Relaxed structures from a DFT study of a C dangling bond (backed by three Si) near the interface of SiO2 on the polar faces of 4H-SiC

They can include metastable forms and reference structures, such as a clean host or a free molecule. Learned potentials proposed many of the starting structures, and made any amorphous part.

A reaction's end (C91H8O63Si120), relaxed in r2SCAN:
282
Lattice="11.0972 0 0 -0.4268 11.089 0 -0.8096 0.6209 25.9901" pbc="T T T"
C 4.061 4.619 0.505
C 3.171 7.612 0.624
C 4.936 1.626 0.668
C 0.971 5.29 0.724
C 6.153 6.851 0.7
C 8.272 9.017 0.697
C 2.328 10.545 0.739
C 10.855 0.097 0.759
C 7.934 1.016 0.79
C 1.891 2.367 0.751
C 10.01 3.036 0.769
C 7.028 3.88 0.79
C 9.183 6.059 0.812
C 0.183 8.279 0.8
C 5.3 9.8 0.756
Si 3.629 2.887 1.243
Si 2.759 5.85 1.168
Si 6.954 10.258 1.248
Si 5.731 5.131 1.302
Si 7.843 7.313 1.348
Si 4.89 8.135 1.3
Si 1.903 8.806 1.333
Si 4.082 10.977 1.33
Si 1.476 0.64 1.371
Si 6.576 2.177 1.387
Si 0.616 3.568 1.38
Si 8.731 4.317 1.391
Si -0.224 6.577 1.434
Si 9.975 9.482 1.377
Si 9.641 1.34 1.488
C 2.748 5.831 3.124
C 3.617 2.889 3.166
C 5.724 5.101 3.2
C 7.873 7.309 3.231
C 4.874 8.052 3.215
C 1.906 8.796 3.225
C 7.042 10.303 3.195
C 4.026 11.03 3.238
C 1.469 0.657 3.252
C 9.598 1.378 3.318
C 6.59 2.142 3.253
C 0.616 3.597 3.254
C 8.736 4.345 3.259
C -0.223 6.562 3.286
C 10 9.511 3.257
Si 2.34 4.118 3.82
Si 4.447 6.338 3.823
Si 1.498 7.065 3.846
Si 6.581 8.563 3.831
Si 6.163 0.407 3.858
Si 3.188 1.163 3.854
Si 0.211 1.882 3.913
Si 8.297 2.623 3.892
Si 5.303 3.381 3.851
Si 10.445 4.836 3.889
Si 7.434 5.588 3.854
Si 9.578 7.795 3.886
Si 3.613 9.297 3.856
Si 0.621 10.014 3.874
Si 8.721 10.736 3.897
C 5.31 3.372 5.749
C 2.339 4.117 5.733
C 7.441 5.587 5.746
C 4.451 6.332 5.732
C 1.492 7.066 5.745
C 6.589 8.556 5.737
C 6.168 0.408 5.756
C 3.18 1.166 5.761
C 0.198 1.889 5.789
C 8.297 2.623 5.771
C 10.441 4.841 5.768
C 9.583 7.8 5.77
C 3.606 9.295 5.759
C 0.621 10.022 5.772
C 8.726 10.749 5.78
Si 1.48 0.661 6.402
Si 9.579 1.387 6.388
Si 6.583 2.128 6.379
Si 3.608 2.884 6.388
Si 0.638 3.62 6.381
Si 8.726 4.354 6.375
Si 5.726 5.104 6.364
Si 2.761 5.837 6.383
Si -0.217 6.572 6.371
Si 7.862 7.321 6.364
Si 4.882 8.059 6.37
Si 1.908 8.791 6.388
Si 10.011 9.525 6.399
Si 7.014 10.269 6.394
Si 4.034 11.017 6.389
C 5.726 5.107 8.25
C -0.214 6.577 8.25
C 7.861 7.328 8.242
C 1.477 0.666 8.294
C 9.576 1.388 8.262
C 6.58 2.123 8.264
C 3.611 2.882 8.29
C 0.642 3.623 8.261
C 8.73 4.354 8.253
C 2.757 5.837 8.284
C 4.885 8.059 8.269
C 1.905 8.793 8.282
C 10.011 9.53 8.286
C 7.014 10.275 8.29
C 4.033 11.017 8.29
Si 6.991 3.854 8.844
Si 9.161 6.111 8.833
Si 7.873 0.913 8.92
Si 4.881 1.648 8.942
Si 1.908 2.397 8.928
Si 10.037 3.103 8.856
Si 4.032 4.605 8.922
Si 1.051 5.343 8.915
Si 6.163 6.828 8.894
Si 3.187 7.563 8.92
Si 0.197 8.297 8.906
Si 8.295 9.042 8.908
Si 5.307 9.78 8.925
Si 2.33 10.519 8.919
Si -0.665 11.262 8.913
C 10.049 3.094 10.719
C 6.983 3.847 10.697
C 9.16 6.118 10.684
C 7.876 0.92 10.833
C 1.905 2.408 10.836
C 4.036 4.608 10.832
C 1.049 5.342 10.827
C 6.165 6.828 10.794
C 3.191 7.566 10.829
C 0.192 8.294 10.8
C 8.294 9.043 10.806
C 5.308 9.782 10.832
C 2.325 10.522 10.81
C -0.67 11.272 10.807
C 4.878 1.649 10.874
Si 8.73 4.353 11.114
Si 1.47 0.673 11.417
Si 5.769 5.091 11.4
Si -0.26 6.56 11.409
Si 7.88 7.298 11.401
Si 1.895 8.798 11.43
Si 10.012 9.541 11.408
Si 7.019 10.277 11.449
Si 9.585 1.424 11.46
Si 6.604 2.162 11.46
Si 3.599 2.9 11.507
Si 0.602 3.621 11.463
Si 2.762 5.843 11.463
Si 4.899 8.059 11.472
Si 4.02 10.996 11.486
C 8.736 4.339 12.839
C 1.475 0.677 13.275
C 5.812 5.081 13.284
C -0.288 6.535 13.315
C 7.898 7.271 13.301
C 1.877 8.797 13.308
C 10.014 9.558 13.28
C 7.019 10.279 13.34
C 9.582 1.452 13.441
C 6.617 2.175 13.398
C 0.563 3.627 13.418
C 2.78 5.859 13.371
C 4.916 8.055 13.418
C 4.018 10.98 13.411
C 3.581 2.921 13.473
Si 7.634 5.438 13.814
Si 8.354 2.879 13.896
Si 10.193 4.793 13.866
Si 4.551 6.3 13.935
Si 1.419 7.073 13.911
Si 9.593 7.816 13.867
Si 0.615 10.046 13.898
Si 8.727 10.778 13.943
Si 6.167 0.426 13.976
Si 3.162 1.147 13.971
Si 0.223 1.876 13.997
Si 5.345 3.413 13.975
Si 6.659 8.527 13.979
Si 3.555 9.217 14.047
Si 2.245 4.196 14.052
C 8.718 4.407 15.164
H 1.261 7.148 15.359
O 9.532 7.952 15.501
O 0.667 10.217 15.547
O 6.058 0.42 15.595
O 2.957 1.029 15.605
O 5.508 3.628 15.61
O 4.784 6.169 15.569
O 6.981 8.57 15.615
O 8.73 10.525 15.578
O 0.429 1.669 15.66
O 1.99 4.487 15.671
O 3.333 8.947 15.67
Si 8.479 9.015 16.148
Si 1.527 0.553 16.227
H 8.698 4.449 16.25
Si 5.18 4.918 16.532
H 10.401 1.78 17.061
Si 2.395 5.14 17.106
O 2.447 6.756 17.113
Si 3.07 8.258 17.13
Si 6.21 0.761 17.151
O 7.439 1.797 17.311
O 3.874 4.57 17.423
O 4.872 1.488 17.728
O 6.267 5.296 17.664
O 8.737 8.976 17.72
O 1.64 0.432 17.83
O 4.517 8.213 17.842
O 10.018 1.563 17.924
O 6.05 10.435 17.91
O 2.06 9.113 18.068
O 1.487 4.593 18.33
Si 8.607 2.17 18.365
O 8.709 3.791 18.518
O 8.932 6.499 18.707
Si 5.562 9.094 18.686
Si 1.456 10.339 18.936
Si 8.378 8.005 18.957
Si 4.541 2.238 19.128
O 6.767 8.092 19.081
O 2.975 2.604 19.27
Si 5.87 5.058 19.259
O 5.471 3.503 19.421
Si 8.688 5.091 19.487
Si 1.868 3.707 19.647
O 0.044 10.04 19.65
H 4.822 5.956 19.731
O 8.181 1.452 19.755
O 7.215 5.242 20.145
O 4.86 9.578 20.054
O 0.51 3.003 20.188
O 2.486 10.684 20.163
O 4.961 1.18 20.269
O 9.047 8.594 20.293
O 9.789 4.881 20.645
Si 4.026 10.801 20.677
Si 10.092 9.699 20.83
O 2.429 4.643 20.876
Si 8.673 1.176 21.259
Si -0.525 3.614 21.288
O 9.246 10.99 21.33
O 9.513 2.486 21.729
O 1.06 6.695 21.751
O -0.204 9.037 22.075
O 7.327 0.963 22.166
Si 1.655 5.243 22.176
O 4.427 10.781 22.258
O 0.403 4.22 22.493
Si 0.212 7.642 22.757
Si 5.635 11.51 23.041
O 9.962 6.82 23.187
O 2.544 5.475 23.505
O 5.421 1.643 23.946
O 8.858 4.481 24.063
O 1.14 7.861 24.064
O 4.123 3.672 24.232
O 3.918 8.124 24.239
O 6.235 10.65 24.233
O 2.732 1.502 24.313
O 9.69 1.99 24.313
O 5.095 5.965 24.323
O 6.665 8.232 24.274
O 2.327 10.057 24.265
O 8.747 10.331 24.348
O 0.023 11.315 24.315
Si 9.601 5.914 24.462
Si 3.69 5.158 24.613
H 6.598 2.033 24.687
Si 4.104 2.188 24.799
Si 5.309 7.503 24.828
Si 2.444 8.534 24.77
Si 7.327 9.641 24.838
Si 1.532 11.286 24.89
Si 9.648 11.596 24.894
Si 8.876 3.181 25.027
O 7.393 2.216 25.323
O -0.1 5.653 25.281
O 8.54 6.761 25.349
H 1.013 3.001 25.644
H 6.237 4.507 25.686
H -0.648 8.85 25.694

A reaction's end (C91H8O63Si120), relaxed in HSE06:
282
Lattice="11.0972 0 0 -0.4268 11.089 0 -0.8096 0.6209 25.9901" pbc="T T T"
C 4.057 4.634 0.513
C 3.165 7.624 0.638
C 7.963 1.048 0.744
C 4.934 1.633 0.659
C 0.967 5.3 0.733
C 6.153 6.863 0.713
C 8.271 9.032 0.713
C 10.849 0.114 0.78
C 1.885 2.381 0.773
C 10.013 3.052 0.804
C 7.031 3.89 0.79
C 9.182 6.068 0.815
C 0.181 8.29 0.816
C 5.304 9.817 0.792
C 2.316 10.561 0.772
Si 3.626 2.897 1.244
Si 2.749 5.851 1.181
Si 5.734 5.129 1.303
Si 4.873 8.086 1.342
Si 7.032 10.327 1.283
Si 1.458 0.662 1.393
Si 6.595 2.176 1.363
Si 0.606 3.579 1.398
Si 8.736 4.32 1.402
Si -0.228 6.584 1.447
Si 7.852 7.322 1.358
Si 1.893 8.819 1.355
Si 9.979 9.5 1.388
Si 4.033 11.043 1.372
Si 9.632 1.365 1.511
C 2.749 5.842 3.132
C 6.593 2.151 3.246
C 3.62 2.898 3.17
C 5.726 5.111 3.202
C 7.874 7.319 3.24
C 4.875 8.072 3.224
C 1.904 8.805 3.241
C 7.033 10.313 3.199
C 4.034 11.036 3.25
C 1.467 0.668 3.271
C 9.601 1.388 3.344
C 0.618 3.608 3.273
C 8.734 4.357 3.272
C -0.223 6.571 3.298
C 9.998 9.521 3.268
Si 5.308 3.387 3.849
Si 2.341 4.125 3.828
Si 4.446 6.341 3.829
Si 6.59 8.572 3.84
Si 6.17 0.429 3.868
Si 3.184 1.179 3.863
Si 0.21 1.895 3.929
Si 8.297 2.633 3.897
Si 10.444 4.843 3.899
Si 7.436 5.595 3.86
Si 1.496 7.071 3.857
Si 9.58 7.803 3.894
Si 3.605 9.307 3.871
Si 0.617 10.025 3.887
Si 8.724 10.75 3.906
C 5.312 3.38 5.748
C 2.343 4.125 5.737
C 7.44 5.595 5.749
C 4.452 6.343 5.731
C 6.588 8.565 5.738
C 6.169 0.416 5.758
C 3.183 1.173 5.764
C 0.2 1.896 5.801
C 8.295 2.631 5.775
C 10.442 4.849 5.775
C 1.493 7.073 5.751
C 9.583 7.807 5.774
C 3.606 9.304 5.764
C 0.62 10.029 5.779
C 8.722 10.753 5.784
Si 1.481 0.668 6.407
Si 9.578 1.395 6.389
Si 6.584 2.137 6.381
Si 3.612 2.892 6.39
Si 0.64 3.628 6.384
Si 8.726 4.361 6.376
Si 5.728 5.111 6.363
Si 2.762 5.843 6.385
Si -0.217 6.578 6.373
Si 7.863 7.327 6.364
Si 4.883 8.067 6.373
Si 1.907 8.797 6.392
Si 10.009 9.531 6.402
Si 7.014 10.277 6.399
Si 4.036 11.026 6.394
C 5.725 5.113 8.244
C -0.212 6.583 8.248
C 7.861 7.334 8.238
C 1.479 0.671 8.295
C 9.576 1.391 8.259
C 6.58 2.127 8.261
C 3.613 2.886 8.287
C 0.645 3.629 8.26
C 8.73 4.358 8.252
C 2.759 5.842 8.281
C 4.886 8.065 8.267
C 1.907 8.798 8.281
C 10.011 9.536 8.285
C 7.013 10.281 8.289
C 4.034 11.022 8.289
Si 6.99 3.858 8.836
Si 9.162 6.116 8.825
Si 7.873 0.919 8.918
Si 4.882 1.653 8.942
Si 1.91 2.402 8.926
Si 10.04 3.106 8.85
Si 4.033 4.609 8.919
Si 1.052 5.347 8.912
Si 6.163 6.832 8.889
Si 3.188 7.566 8.918
Si 0.198 8.302 8.903
Si 8.296 9.047 8.905
Si 5.308 9.785 8.924
Si 2.331 10.524 8.918
Si -0.665 11.267 8.91
C 10.052 3.094 10.709
C 6.982 3.848 10.685
C 9.162 6.122 10.672
C 7.877 0.923 10.826
C 1.907 2.41 10.83
C 4.037 4.609 10.823
C 1.051 5.343 10.819
C 6.165 6.831 10.784
C 3.192 7.568 10.821
C 0.193 8.296 10.791
C 8.294 9.046 10.797
C 5.308 9.785 10.826
C 2.327 10.525 10.804
C -0.669 11.275 10.799
C 4.879 1.651 10.869
Si 8.732 4.355 11.091
Si 1.471 0.676 11.408
Si 5.771 5.093 11.388
Si -0.258 6.561 11.397
Si 7.881 7.299 11.387
Si 1.896 8.799 11.419
Si 10.013 9.543 11.395
Si 7.019 10.28 11.44
Si 9.586 1.426 11.454
Si 6.605 2.165 11.451
Si 3.6 2.902 11.501
Si 0.603 3.622 11.457
Si 2.764 5.844 11.454
Si 4.9 8.061 11.464
Si 4.021 10.998 11.481
C 8.738 4.337 12.814
C 1.475 0.677 13.264
C 5.817 5.081 13.267
C -0.286 6.531 13.296
C 7.9 7.268 13.281
C 1.877 8.795 13.292
C 10.015 9.557 13.263
C 7.019 10.28 13.328
C 9.581 1.452 13.429
C 6.62 2.178 13.381
C 0.562 3.625 13.409
C 2.784 5.858 13.356
C 4.918 8.055 13.405
C 4.018 10.979 13.404
C 3.581 2.922 13.462
Si 10.192 4.792 13.843
Si 7.638 5.435 13.789
Si 9.595 7.813 13.843
Si 8.355 2.881 13.872
Si 4.554 6.297 13.92
Si 1.42 7.071 13.893
Si 0.617 10.045 13.882
Si 8.728 10.774 13.928
Si 6.168 0.43 13.966
Si 3.16 1.147 13.961
Si 0.223 1.872 13.992
Si 5.348 3.415 13.959
Si 2.244 4.197 14.041
Si 6.663 8.525 13.958
Si 3.554 9.214 14.033
C 8.719 4.406 15.13
H 1.263 7.141 15.34
O 4.791 6.161 15.548
O 9.538 7.942 15.473
O 0.668 10.213 15.526
O 6.062 0.445 15.582
O 2.949 1.027 15.59
O 5.51 3.629 15.589
O 6.992 8.56 15.588
O 8.735 10.511 15.557
O 0.424 1.655 15.652
O 1.988 4.486 15.656
O 3.323 8.937 15.65
Si 8.487 9.001 16.122
Si 1.526 0.542 16.216
H 8.701 4.447 16.215
Si 5.18 4.913 16.516
Si 6.213 0.752 17.146
H 10.393 1.766 17.081
Si 2.395 5.136 17.092
O 2.437 6.75 17.087
Si 3.07 8.246 17.11
O 7.444 1.776 17.328
O 3.873 4.571 17.4
O 4.88 1.466 17.742
O 6.263 5.277 17.652
O 8.748 8.944 17.689
O 4.525 8.19 17.797
O 1.219 11.491 17.817
O 10.013 1.552 17.942
O 6.057 10.409 17.864
O 2.073 9.096 18.061
O 1.502 4.591 18.325
Si 8.603 2.159 18.384
O 8.708 3.781 18.51
Si 5.568 9.072 18.64
O 8.94 6.481 18.71
Si 8.383 7.988 18.934
Si 1.473 10.319 18.935
O 6.772 8.075 19.041
Si 4.544 2.22 19.14
Si 5.868 5.039 19.246
O 2.983 2.608 19.274
O 5.472 3.488 19.415
Si 8.686 5.074 19.485
Si 1.879 3.714 19.648
H 4.82 5.939 19.717
O 0.065 10.019 19.656
O 8.176 1.462 19.78
O 4.857 9.558 19.992
O 7.211 5.23 20.13
O 0.524 3.012 20.186
O 2.507 10.659 20.156
O 4.952 1.165 20.282
O 9.043 8.596 20.261
O 9.777 4.852 20.648
Si 4.053 10.768 20.669
Si 10.088 9.689 20.815
O 2.432 4.658 20.873
Si 8.673 1.165 21.28
Si -0.517 3.599 21.291
O 9.245 10.976 21.312
O 9.542 2.459 21.737
O 1.055 6.697 21.764
O -0.242 9.01 22.07
O 7.348 0.938 22.205
Si 1.655 5.245 22.175
O 4.516 10.687 22.219
O 0.413 4.218 22.485
Si 0.196 7.633 22.765
Si 5.624 11.531 23.064
O 9.975 6.789 23.224
O 2.534 5.494 23.51
O 5.225 1.571 23.843
O 1.148 7.92 24.048
O 8.832 4.462 24.13
O 4.119 3.701 24.243
O 9.755 2.033 24.34
O 5.072 5.997 24.326
O 3.933 8.188 24.288
O 6.673 8.25 24.304
O 6.166 10.654 24.295
O 2.629 1.583 24.384
O 2.376 10.118 24.351
O 8.71 10.379 24.36
O -0.002 11.255 24.354
Si 9.592 5.877 24.493
Si 3.678 5.175 24.617
Si 4.082 2.204 24.764
Si 5.314 7.517 24.838
Si 2.437 8.564 24.779
Si 7.312 9.677 24.849
Si 1.498 11.325 24.921
Si 9.631 11.631 24.909
Si 8.796 3.123 25.071
O -0.098 5.668 25.313
O 7.446 2.145 25.359
O 8.554 6.764 25.374
H 0.993 3.011 25.669
H 6.252 4.498 25.686
H -0.648 8.865 25.712
H 4.464 10.449 25.69

A reaction's end (C91H8O63Si120), relaxed in HSE06:
282
Lattice="11.0972 0 0 -0.4268 11.089 0 -0.8096 0.6209 25.9901" pbc="T T T"
C 4.06 4.631 0.522
C 3.173 7.623 0.637
C 7.968 1.037 0.736
C 4.942 1.635 0.666
C 0.975 5.295 0.737
C 6.152 6.862 0.71
C 8.272 9.029 0.703
C 10.862 0.103 0.774
C 1.898 2.371 0.769
C 10.023 3.044 0.801
C 7.036 3.889 0.79
C 9.185 6.061 0.818
C 0.181 8.282 0.816
C 5.308 9.81 0.759
C 2.337 10.54 0.75
Si 2.756 5.843 1.194
Si 6.973 10.305 1.244
Si 3.638 2.889 1.253
Si 5.741 5.132 1.308
Si 4.907 8.151 1.319
Si 4.101 10.993 1.338
Si 1.469 0.65 1.39
Si 6.608 2.17 1.363
Si 0.613 3.57 1.398
Si 8.741 4.314 1.403
Si 7.852 7.323 1.353
Si 1.892 8.808 1.352
Si 9.973 9.492 1.387
Si 9.631 1.352 1.506
Si -0.226 6.577 1.451
C 2.754 5.839 3.134
C 6.6 2.145 3.244
C 3.624 2.895 3.173
C 5.731 5.106 3.204
C 7.877 7.316 3.236
C 4.878 8.058 3.222
C 1.911 8.801 3.233
C 7.046 10.31 3.195
C 4.031 11.038 3.241
C 1.477 0.659 3.263
C 9.608 1.381 3.339
C 0.625 3.603 3.271
C 8.74 4.351 3.272
C -0.219 6.566 3.3
C 10.003 9.516 3.265
Si 5.316 3.381 3.848
Si 2.347 4.121 3.828
Si 4.455 6.341 3.828
Si 6.59 8.574 3.831
Si 6.174 0.415 3.856
Si 3.195 1.171 3.859
Si 0.216 1.887 3.923
Si 8.302 2.625 3.895
Si 10.448 4.838 3.898
Si 7.44 5.592 3.857
Si 1.501 7.069 3.856
Si 9.581 7.8 3.892
Si 3.619 9.306 3.86
Si 0.622 10.019 3.882
Si 8.723 10.743 3.902
C 5.316 3.376 5.747
C 2.347 4.122 5.737
C 7.445 5.592 5.748
C 4.456 6.337 5.733
C 1.498 7.07 5.749
C 6.593 8.561 5.736
C 6.172 0.412 5.754
C 3.186 1.17 5.763
C 0.206 1.892 5.796
C 8.301 2.626 5.774
C 10.447 4.844 5.774
C 9.587 7.803 5.773
C 3.61 9.3 5.759
C 0.625 10.025 5.775
C 8.729 10.75 5.785
Si 1.486 0.664 6.404
Si 9.583 1.389 6.386
Si 6.588 2.131 6.377
Si 3.616 2.888 6.388
Si 0.644 3.624 6.381
Si 8.73 4.356 6.373
Si 5.732 5.107 6.361
Si 2.767 5.84 6.384
Si -0.213 6.575 6.371
Si 7.865 7.325 6.361
Si 4.888 8.063 6.368
Si 1.913 8.795 6.388
Si 10.014 9.528 6.399
Si 7.017 10.273 6.393
Si 4.04 11.022 6.388
C 5.729 5.109 8.245
C -0.209 6.58 8.247
C 7.864 7.331 8.238
C 1.482 0.667 8.294
C 9.58 1.389 8.258
C 6.583 2.123 8.26
C 3.617 2.883 8.287
C 0.648 3.625 8.259
C 8.733 4.355 8.252
C 2.761 5.84 8.282
C 4.889 8.062 8.265
C 1.91 8.795 8.28
C 10.014 9.532 8.284
C 7.016 10.278 8.287
C 4.037 11.019 8.287
Si 10.043 3.103 8.848
Si 6.993 3.855 8.835
Si 9.165 6.114 8.823
Si 7.876 0.915 8.914
Si 4.885 1.649 8.939
Si 1.913 2.399 8.923
Si 4.036 4.606 8.917
Si 1.055 5.344 8.91
Si 6.166 6.83 8.887
Si 3.192 7.564 8.915
Si 0.201 8.299 8.901
Si 8.298 9.044 8.902
Si 5.311 9.782 8.92
Si 2.335 10.52 8.915
Si -0.662 11.264 8.907
C 10.054 3.092 10.708
C 6.984 3.845 10.686
C 9.164 6.12 10.672
C 7.879 0.921 10.825
C 1.909 2.408 10.829
C 4.039 4.608 10.824
C 1.053 5.341 10.819
C 6.167 6.829 10.785
C 3.194 7.566 10.822
C 0.196 8.294 10.792
C 8.296 9.044 10.797
C 5.31 9.782 10.826
C 2.329 10.522 10.804
C -0.667 11.273 10.799
C 4.881 1.648 10.869
Si 8.733 4.353 11.089
Si 1.473 0.674 11.405
Si 5.772 5.091 11.387
Si -0.257 6.56 11.396
Si 7.883 7.298 11.386
Si 1.899 8.798 11.419
Si 10.014 9.541 11.394
Si 7.02 10.279 11.439
Si 9.588 1.424 11.45
Si 6.606 2.162 11.45
Si 3.602 2.9 11.498
Si 0.605 3.62 11.454
Si 2.766 5.842 11.452
Si 4.902 8.059 11.463
Si 4.023 10.996 11.48
C 8.739 4.337 12.812
C 1.476 0.677 13.263
C 5.818 5.08 13.269
C -0.285 6.53 13.298
C 7.901 7.267 13.282
C 1.879 8.795 13.296
C 10.016 9.556 13.264
C 7.018 10.28 13.33
C 9.582 1.451 13.427
C 6.621 2.175 13.385
C 0.564 3.626 13.407
C 2.784 5.857 13.358
C 4.918 8.053 13.407
C 4.019 10.978 13.406
C 3.582 2.921 13.462
Si 10.193 4.791 13.84
Si 7.639 5.435 13.788
Si 9.595 7.813 13.845
Si 8.356 2.88 13.87
Si 4.555 6.296 13.921
Si 1.421 7.069 13.893
Si 0.617 10.045 13.881
Si 8.729 10.774 13.926
Si 6.167 0.428 13.971
Si 3.161 1.147 13.959
Si 0.224 1.873 13.985
Si 5.348 3.413 13.958
Si 2.245 4.196 14.04
Si 6.663 8.524 13.957
Si 3.556 9.212 14.037
C 8.721 4.406 15.129
H 1.265 7.139 15.342
O 9.535 7.944 15.477
O 0.669 10.216 15.527
O 6.048 0.44 15.592
O 2.951 1.03 15.591
O 0.425 1.661 15.647
O 5.508 3.626 15.591
O 4.788 6.159 15.553
O 6.986 8.562 15.59
O 8.733 10.512 15.558
O 1.987 4.488 15.658
O 3.332 8.935 15.661
Si 8.481 9.003 16.12
Si 1.524 0.548 16.209
H 8.704 4.449 16.213
Si 5.176 4.909 16.517
H 10.39 1.786 17.047
Si 2.395 5.135 17.094
O 2.45 6.75 17.098
Si 3.058 8.254 17.12
Si 6.202 0.763 17.152
O 7.432 1.793 17.314
O 3.871 4.561 17.404
O 6.254 5.274 17.659
O 8.73 8.952 17.692
O 4.873 1.471 17.77
O 1.214 11.503 17.814
O 10.011 1.58 17.911
O 4.487 8.238 17.863
O 6.041 10.432 17.898
O 2.028 9.092 18.051
O 1.5 4.599 18.332
Si 8.6 2.176 18.359
O 8.698 3.796 18.509
O 8.922 6.493 18.712
Si 5.558 9.103 18.686
Si 8.366 7.999 18.937
Si 1.446 10.322 18.921
O 6.757 8.093 19.063
Si 4.53 2.231 19.161
O 2.969 2.615 19.296
Si 5.856 5.045 19.251
O 5.461 3.493 19.438
Si 8.672 5.086 19.486
O 8.181 1.463 19.749
Si 1.865 3.725 19.66
H 4.806 5.946 19.718
O 0.043 10.042 19.656
O 7.198 5.239 20.135
O 4.894 9.599 20.072
O 0.508 3.023 20.196
O 2.489 10.642 20.151
O 4.921 1.181 20.323
O 9.032 8.602 20.264
O 9.764 4.867 20.649
Si 4.015 10.787 20.691
Si 10.069 9.701 20.814
O 2.415 4.669 20.888
Si 8.654 1.173 21.255
Si -0.539 3.612 21.296
O 9.227 10.987 21.314
O 9.511 2.471 21.729
O 1.055 6.714 21.787
O 7.293 0.933 22.127
O -0.248 9.027 22.067
Si 1.642 5.253 22.194
O 4.364 10.738 22.303
O 0.393 4.229 22.492
Si 0.178 7.65 22.769
Si 5.62 11.557 23.064
O 9.97 6.803 23.234
O 2.515 5.51 23.533
H 3.144 10.354 23.583
O 5.273 1.622 23.842
O 8.86 4.45 24.12
O 1.133 7.988 24.05
O 4.087 3.699 24.237
O 3.928 8.185 24.24
O 2.419 10.124 24.225
O 6.194 10.639 24.22
O 2.698 1.543 24.341
O 9.782 2.022 24.335
O 5.055 6.003 24.327
O 6.67 8.245 24.293
O 0.024 11.236 24.341
O 8.723 10.369 24.355
Si 9.596 5.873 24.5
Si 3.67 5.174 24.633
Si 4.126 2.213 24.792
Si 5.32 7.521 24.846
Si 2.458 8.488 24.809
Si 7.31 9.675 24.846
Si 1.497 11.372 24.942
Si 9.639 11.617 24.909
Si 8.816 3.113 25.069
O 7.467 2.14 25.346
O -0.086 5.688 25.309
O 8.545 6.745 25.374
H 1.003 3.014 25.665
H 6.261 4.499 25.686
H -0.657 8.854 25.712
